Calculations on a surface Hf atom (bonded to 4 O, and to O of the adsorbate; 0.9 Å below the adsorbate-free surface's top heavy atom) beside intact adsorbed H2O2 on clean m-HfO2(001) (coverage 0.95 per nm²) with r2SCAN ΔSCF on r2SCAN+rVV10 geometries (remark: its lab check passed, but had no case like this; the surface is metastable, as it has a lower form; at best metastable, as a reacted form is lower; a bond of the surface opens; less sure for a transition metal in a compound) yield a Hf 4f7/2 CLS relative to the substrate component of 0.23 eV, an initial-state contribution to the Hf 4f7/2 core-level shift relative to the substrate peak of -0.05 eV and a final-state (screening) contribution to the Hf 4f7/2 binding energy shift from the substrate line of 0.28 eV.